Simulation summary

With r2SCAN, we obtain for Sn-119 Mossbauer data on La₃Cu₄Sn₄ (Immm) a ⟨δ⟩ relative to CaSnO₃ or SnO₂ of 1.79 mm/s. With r2SCAN, we obtain for the 119Sn Mössbauer spectrum of Ba2MgPt4Sn3 (P-4m2) a ⟨δ⟩ relative to CaSnO₃ or SnO₂ of 1.75 mm/s. With r2SCAN, we obtain for the 119Sn Mössbauer spectrum of Sr3Ga4Sn4 (Immm) a ⟨δ⟩ relative to CaSnO₃ or SnO₂ of 2.10 mm/s. Calculations on the 119Sn Mössbauer spectrum of Mg2InSn3 (P4/mmm) with r2SCAN yield a ⟨δ⟩ relative to CaSnO₃ or SnO₂ of 2.59 mm/s. With r2SCAN, we obtain for Sn-119 Mossbauer data on Ti₂Ni₃Sn₂ (R3m) a ⟨δ⟩ relative to CaSnO₃ or SnO₂ of 1.36 mm/s. Calculations on Sn-119 Mossbauer data on YNbPd₂Sn₂ (Pmn2₁) with r2SCAN yield a ⟨δ⟩ relative to CaSnO₃ or SnO₂ of 1.62 mm/s. With r2SCAN, we obtain for Sn-119 Mossbauer data on Ca₂NiCuSn₄ (Amm2) a ⟨δ⟩ relative to CaSnO₃ or SnO₂ of 1.89 mm/s. Calculations on Sn-119 Mossbauer data on Ti₃NbSn₂C₂ (P3m1) with r2SCAN yield a ⟨δ⟩ relative to CaSnO₃ or SnO₂ of 2.01 mm/s. With r2SCAN, we obtain for Sn-119 Mossbauer data on Mg₂Pd₃Sn₂ (R3m) a ⟨δ⟩ relative to CaSnO₃ or SnO₂ of 1.65 mm/s. Calculations on Sn-119 Mossbauer data on Ba₃In₄Sn₄ (Immm) with r2SCAN yield a ⟨δ⟩ relative to CaSnO₃ or SnO₂ of 2.28 mm/s. Calculations on Sn-119 Mossbauer data on CuSnTe₂ (P2/m) with r2SCAN+rVV10 yield a ⟨δ⟩ relative to CaSnO₃ or SnO₂ of 2.87 mm/s. With r2SCAN, we obtain for Sn-119 Mossbauer data on SrIn₆Sn₅ (Immm) a ⟨δ⟩ relative to CaSnO₃ or SnO₂ of 2.69 mm/s.